Simulation summary

When Sc2In3YSb6 [P3m1] is calculated with r2SCAN, the formation energy per atom is -0.52 eV atom⁻¹.
We ran HSE06 on MgScZr [I4mm] and found that its formation energy per atom is -0.07 eV atom⁻¹.
When MoCo3Si5 [P3m1] is calculated with r2SCAN+rVV10, the formation energy per atom is -0.37 eV atom⁻¹.
We ran rev-vdW-DF2 on LiYI4 [C2/m] and found that its formation energy per atom is -1.63 eV atom⁻¹.
When CaMgO2 [Pmmn] is calculated with PBEsol, the formation energy per atom is -2.82 eV atom⁻¹.
When HoSb2O4I [P4/mmm] is calculated with mBEEF (remark: doubtful: it includes the strain energy of another functional's geometry), the formation energy per atom is -2.03 eV atom⁻¹.
We ran PBEsol on Zn2HgS2Te [I-4m2] and found that its formation energy per atom is -0.42 eV atom⁻¹.
We ran PET-MAD-S 1.6+D3(BJ) (machine-learned potential) on CsLiZrF6 [P-31c] and found that its formation energy per atom is -3.69 eV atom⁻¹.
When Sc2FeTl4Sn2 [I4/mmm] is calculated with TM (remark: doubtful: the cell isn't fully relaxed), the formation energy per atom is -0.04 eV atom⁻¹.
When WC2 [R-3m] is calculated with r2SCAN, the formation energy per atom is 1.07 eV atom⁻¹.
When In4AlP2As3 [R3m] is calculated with SCAN (remark: doubtful: it includes the strain energy of another functional's geometry), the formation energy per atom is -0.37 eV atom⁻¹.
We ran vdW-DF3-opt1 on AlGaSSe2 [Cm] (Cm ordered phase, 57% dissimilar pairs) (remark: doubtful: it includes the strain energy of another functional's geometry) and found that its formation energy per atom is -0.78 eV atom⁻¹.